formula & space group & system & functional & remark & result \\
\hline
otherwise uncovered (110) surface of GaAs & - & reaction H* + H* → H2(g) (recombinative desorption) at two top atoms that face each other across a trough (Ga-H and As-H), periodic surface cell, 1.35 nm² & transition-state theory on RPBE//r2SCAN+rVV10 & r2SCAN+rVV10 missed its lab check on barriers & log₁₀ of the first-order rate constant for barrier crossing at 400 °C, in s⁻¹ 9.3; log₁₀ of the first-order rate constant for barrier crossing at 550 °C, in s⁻¹ 10.0; log₁₀ of the first-order rate constant for barrier crossing at 700 °C, in s⁻¹ 10.4 \\
reaction Cu(P(CH3)3)(Cp)* → Cu(cyclo[CCHCHCHCH])(P(CH3)3)* + H* on Al-terminated θ-CuAl2(001) precovered with 6.0 C2H5 per nm² & - & cell cross-section 1.83 nm^2 & optB88-vdW//rev-vdW-DF2 & the same calculation in rev-vdW-DF2 missed its lab check on clean surfaces' barriers; the surface itself rearranges; it may split as it lands; the barrier may be too high, as the path starts above the reactants' lowest state; the layer rearranges into a higher form than its reference, and a lower one may exist; the search may have missed a lower arrangement of the layer & E_a from the adsorbed reactant 3.08 eV \\
O-vacancy defect near the HfO2(100) (orthorhombic)/SiO2 (amorphous) interface & - & located 0.7 Å inside the orthorhombic HfO2 layer from interface 1 & HISS & one site in one model; shallow levels aren't counted; a lower state of another sort isn't counted & equilibrium defect charge state for E_F at the orthorhombic HfO2 VBM 2 e; preferred charge state with E_F at the bottom of the conduction band of orthorhombic HfO2 0.00 e \\
aqueous conversion of [Zn(C2H2N3)(C2H3N3)(H2O)4]⁺ (octahedral, singlet, ligand bound by 2 ring N, protonated at ring N) to [Zn(C2H2N3)(C2H3N3)(H2O)3]⁺ (trigonal bipyramidal, singlet, ligand bound by 2 ring N, protonated at ring N) & - & balanced by liquid water; ligand, in any protonation state: 1,2,4-triazole & ωB97M-V/SMD//B3LYP-D4 with 12 explicit outer waters and a learned potential's vibrations & not checked against measurements; unsure by about 10 kJ/mol & standard Gibbs free energy change at 25 °C 20.0 kJ/mol \\
Ir & Fm-3m, no. 225 & C adatom on the (111) surface, fcc-hollow adsorption of C midway between close-packed steps (type B, triangular microfacet), 3-fold coordinated by terrace Ir, C–C spacing 8.1 Å in the step direction, unreconstructed vicinal (332) with 12.5 Å terraces & GGA-PBEsol & - & z − z(unrelaxed terrace) 1.08 angstrom; minimum C-Ir distance 1.94 angstrom \\
HCHO adsorbed on Mo(110) precovered with 1.1 PhMe per nm² & - & cell cross-section 1.75 nm^2 & rev-vdW-DF2 & - & shortest C–Mo bond length between adsorbate and surface 2.28 angstrom; shortest H–Mo bond length between adsorbate and surface 2.09 angstrom; shortest O–Mo bond length between adsorbate and surface 2.09 angstrom; maximum C–H bond distance in the adsorbate 1.15 angstrom; length of the C–O bond in the adsorbed state 1.44 angstrom \\
bare W(110) & - & band of the symmetric Mo-C stretch of C bonded to Mo and O (one mode per cell) at the reacting site after the step Mo(CO)6 → Mo(CO)5* + CO*, 1.1 nm² cell & GGA-PBEsol & such values missed their lab check in r2SCAN+rVV10; the product may have lower forms & harmonic normal-mode frequency 423 cm⁻¹ \\
Sc(N(CH3)2)3 adsorbed on Al/Sc-terminated Al3Sc(111) precovered with 3.4 CH3CH(CH2)CH3 per nm² & - & 2.03 nm² cell & optB88-vdW//rev-vdW-DF2 & a rough estimate, and no saddle; the path's top lies elsewhere & energy barrier for the molecule to penetrate the adlayer, relative to the gas phase 0.48 eV \\